HSE06-D3(BJ)//r2SCAN+rVV10 with a ωB97M-V cluster correction predicts that the etch step (*O)3Si(NH2) + HF(g) → (*O)2SiF(NH2) + *OH (HF breaking the Si-O back bond) on α-cristobalite SiO2(101) with 4.9 single silanols per nm² (1.63 nm² cell) (remark: not checked against measurements) has an E_ads = E(surface + reactant) − E(surface) − E(reactant) of -0.73 eV and an energy change on forming the product from the separated reactants of 0.30 eV.

RPBE//r2SCAN+rVV10 gives the reaction PH3(g) + Cl* → PH2* + HCl(g) (exchange with a surface group; the two bonds swap partners) at a surface Si atom on Cl-covered Si(001)-2×1 (2.36 nm² cell) (remark: not checked against measurements) an adsorption energy before reaction, E(adsorbed) − E(separated) of 0.07 eV, an overall reaction energy, from separated reactants to separated products of 0.54 eV and a ΔE_rxn from the separated reactants to the adsorbed products, prior to desorption of 1.60 eV.